Within PET-MAD-S 1.6 (machine-learned potential), Ge3Sb2Se2STe3 (Cm) (remark: doubtful: the cell and its end members may not have kept one structure) is found to have a mixing energy relative to Ge3Sb2Se3Te3 and Ge3Sb2S3Te3 in the Cm structure of 7.348 meV per atom. Within DFT (r2SCAN), Ge3Sb2SeS2Te3 (Cm) (remark: doubtful: the cell and its end members may not have kept one structure) is found to have a mixing energy relative to Ge3Sb2Se3Te3 and Ge3Sb2S3Te3 in the Cm structure of -1.221 meV per atom.